HSE06 gives BaNb2V2O11 (R-3m, #166) a calculated band gap of 3.58 eV.

HSE06 predicts that NbAsO4 (P2_1, #4) has a calculated band gap of 4.00 eV.

HSE06 gives Na2SO4-V a calculated band gap of 7.11 eV.

HSE06 predicts that CuSeO3 (P21/m) has a calculated band gap of 3.31 eV. Experiment gives CuSeO3 (phase not stated) a band gap of 3.9 eV.

HSE06 gives CsRbAgSb (Ama2, #40) a calculated band gap of 1.82 eV.

HSE06 gives Ni2SeS (I-42d, #122) a calculated band gap of 0.00 eV.

HSE06 gives U2Np3O10 (P-1, #2) a calculated band gap of 1.83 eV.

r2SCAN predicts that SrPdCuAl5 (Imm2) has a calculated band gap of 0.00 eV.

HSE06 gives GeO2N (P2/m, #10) a calculated band gap of 5.21 eV.

HSE06 gives Na3La2CeS6 (C2/m, #12) a calculated band gap of 2.91 eV.

HSE06 gives Rb2Y2NpO6 (C2/m, #12) a calculated band gap of 3.59 eV.

HSE06 predicts that BaBePH (P3m1, #156) has a calculated band gap of 2.08 eV.

HSE06 predicts that apatite-type Ba5(PO4)3Cl has a calculated band gap of 6.84 eV.

r2SCAN+rVV10 predicts that Rb3La3US8 (R-3m) has a calculated band gap of 0.59 eV.

r2SCAN+rVV10 predicts that Ag2Pb3Se4 (C2/m, #12) has a calculated band gap of 0.82 eV.

r2SCAN predicts that Mg3Ni7B2 (R-3m, #166) has a calculated band gap of 0.00 eV.

HSE06 gives CaGeSe2 (P2_1/m, #11) a calculated band gap of 1.26 eV.

HSE06 predicts that K3ScU2S6 (C2/m) has a calculated band gap of 0.40 eV.

HSE06 gives UPuCl6 (R-3, #148) a calculated band gap of 1.66 eV.

HSE06 predicts that FeBON (P4/nmm) has a calculated band gap of 0.31 eV.

HSE06 gives Rb2Ag2VTe4 (C222, #21) a calculated band gap of 0.73 eV.

HSE06 predicts that Ti2PdPtGe2 (Pm, #6) has a calculated band gap of 1.18 eV.

HSE06 predicts that MnSiB (P2_1/m, #11) has a calculated band gap of 0.00 eV.

r2SCAN predicts that La5Ge2Si (I4/mcm, #140) has a calculated band gap of 0.00 eV.